| compound | space group | theory | remark | result |
|---|---|---|---|---|
| Li2F (lithium fluoride) | #164 | PBE | - | elastic constant C33 92.63 GPa; elastic constant C44 4.36 GPa; Poisson's ratio (Hill average) 0.294 |
| Ba2AlTaO6 (barium aluminum tantalum oxide) | #123 | PBE | - | elastic constant C33 209.3 GPa; elastic constant C44 118.3 GPa |
| GeSi7 | P-4m2 | PBE | - | elastic constant C33 146.6 GPa; elastic constant C44 72.83 GPa; Poisson's ratio (Hill average) 0.211; Vickers hardness (empirical estimate) 9.238 GPa; longitudinal speed of sound in a polycrystal 7.882 km/s; transverse speed of sound in a polycrystal 4.771 km/s |
| CdZnTe2 (cadmium zinc telluride) | #156 | PW91 | - | elastic constant C33 71.43 GPa; elastic constant C44 12.92 GPa; Poisson's ratio (Hill average) 0.332; longitudinal speed of sound in a polycrystal 3.263 km/s; transverse speed of sound in a polycrystal 1.635 km/s; elastic Debye temperature 169.4 K |
| WMoTe4 (tungsten molybdenum telluride) | #187 | rev-vdW-DF2 | - | elastic constant C33 46.87 GPa; elastic constant C44 20.87 GPa; Poisson's ratio (Hill average) 0.185 |
| BaLaGaO4 (barium lanthanum gallium oxide) | #107 | PBE | doubtful | elastic constant C33 140.0 GPa |
| MoSSe | #186 | GFN1-xTB (tight binding) | doubtful: it relaxed to a cell whose proportions differ from the given one's by over 8% | elastic constant C33 81.01 GPa; elastic constant C44 5.92 GPa |
| InAlSb2 (indium aluminum antimonide) | #156 | PBE+D3(BJ) | - | elastic constant C33 97.89 GPa; elastic constant C44 19.01 GPa; Poisson's ratio (Hill average) 0.284; Vickers hardness (empirical estimate) 3.590 GPa; longitudinal speed of sound in a polycrystal 3.979 km/s; transverse speed of sound in a polycrystal 2.186 km/s |